Computed values

compound  symmetry  theory  remark  enthalpy of formation [eV atom⁻¹]
MgSiB4  P6/mmm  LDA  doubtful: it includes the strain energy of another functional's geometry  0.12
La2Sc4Sb2S  Cm, No. 8  LDA  doubtful: it includes the strain energy of another functional's geometry  -0.95